Simulation summary

Ni<sub>3</sub>IrTe<sub>8</sub> (nickel iridium telluride) (space group C2/m) | r2SCAN+rVV10 | states at Fermi level with spin-orbit coupling: 0.44 per eV per atom
ZrTaO4 (space group P21/c) | r²SCAN | net magnetic moment: 0.09 μB/atom
intermetallic ScAgZn<sub>11</sub> (space group C2/m) | r²SCAN | reflectance (450 nm): 65 % | reflectance (550 nm): 60 % | reflectance (633 nm): 62 % | reflectance (650 nm): 62 %
NbV<sub>2</sub>B<sub>4</sub> (niobium vanadium boride) (space group Immm) | r²SCAN (remark: metallic, and in good metals electrons carry most of the heat) | bulk over shear modulus: 1.25 | longitudinal sound speed: 9.84 km/s | transverse sound speed: 6.12 km/s | mean sound speed: 6.75 km/s | Debye temperature: 961 K | minimum lattice thermal conductivity: 2.8 W/(m K)
BaCoF<sub>4</sub> (barium cobalt fluoride) (space group I4/mcm) | r2SCAN+U | net magnetic moment: 0.50 μB/atom
CoIrSe<sub>6</sub> (cobalt iridium selenide) (space group P-1) | r²SCAN | nearest neighbours (Co–Se): 2.34 Å | nearest neighbours (Ir–Se): 2.47 Å
intermetallic TmCoSn (space group Pnma) | r²SCAN | mean spins with what they induce (Co): 1.26 μB
YMnNiSi2 (space group I-4m2) | r²SCAN | mean spins with what they induce (Mn): 3.91 μB